Computed values

a 3-atom Cu cluster on TiN(111), with a full layer of F in the places of the next N, lowest form found, unreacted with the surface / r2SCAN+rVV10 (remark: this method missed its lab check; an idealized termination) / binding energy per atom against isolated adatoms (positive if bound) 1.46 eV / energy to detach one atom as an isolated adatom 2.03 eV / energy per atom relative to the bulk metal 2.46 eV / binding energy per atom against free atoms (positive if bound) 1.68 eV
hexafluorobutadiene adsorbed on fluorinated α-Al2O3(0001), with 15.3 bridging F per nm², coverage 0.73 × 10¹⁴ cm⁻², molecular state / RPBE-D3//r2SCAN+rVV10 (remark: not checked against measurements) / adsorption energy (negative if bound) -0.24 eV
one Na atom on free-standing monolayer InSe with one Se vacancy in the upper face / RPBE on r2SCAN+rVV10 geometries (remark: not checked against measurements) / barrier to pass through the sheet from where it lands (from above) 2.08 eV / barrier to pass through the sheet from where it lands (from below) 2.35 eV
wurtzite AlN (space group P63mc), Ni on Al's site, neutral, 3 unpaired electrons, averaged over directions / HSE06 (partly with r2SCAN force constants) + T-matrix and Boltzmann transport (remark: the same calculation in r2SCAN missed its lab check; leaves out scattering by the defect's spin or reorientation) / lattice thermal conductivity at 300 K (1e17 defects/cm³) 340 W/(m K) / lattice thermal conductivity at 300 K (1e18 defects/cm³) 335 W/(m K) / lattice thermal conductivity at 300 K (1e19 defects/cm³) 299 W/(m K) / lattice thermal conductivity at 300 K (1e20 defects/cm³) 188 W/(m K) / lattice thermal conductivity at 300 K (1e21 defects/cm³) 77.3 W/(m K)
CuAl2 (space group I4/mcm), Ti-F pair (Ti on Al's site and interstitial F), θ phase structure, 96-site supercell, 3.23 Å apart, sharing no host neighbours, F beside 2 Al / r2SCAN / change in the relaxation volume on pairing 0.8 Å³ / largest displacement of a host atom 0.42 Å / shortest Ti-Al distance 2.66 Å / displacement of Ti off the lattice site 0.37 Å / shortest F-Al distance 1.77 Å
adsorbate-free Mo (110) facet, Cl atom (in Cl2Mo; bonded to Mo, and to 2 Mo of the surface) of the adsorbed product of the step MoCl3* → MoCl2* + Cl* (earlier: MoCl5 dissociates at its bond to Cl, then the fragment gives Cl to the face), θ = 0.89 nm⁻² / PBEsol ΔSCF on r2SCAN+rVV10 geometries (remark: its lab check passed, but had no case like this; the product may have lower forms) / core-level Cl 2p3/2 binding energy (from the Fermi level, calibrated to one measured line) 199.57 eV
silver cluster (n = 5) on a bare TiC(100) substrate, no chemical reaction with the support / r2SCAN+rVV10 (remark: this method missed its lab check) / energy of the heaped or upright form less the flat-lying form -0.14 eV
(O2)_i in low-density a-InGaZnO4 (ρ = 5.53 g cm⁻³), located by a void, where at net charge 0 it sits as triplet molecular O2, one O free of metal bonds and the other forming a 2.28 Å Zn–O bond, electron chemical potential at the CBM, gaseous O2 as reference state / HSE06 (remark: a learned potential made the glass; not checked against measurements, and a related check on crystals missed; without dispersion; one site in one model) / formation energy (charge 0) 0.59 eV / formation energy (charge -1) -0.20 eV / formation energy (charge -2) -0.33 eV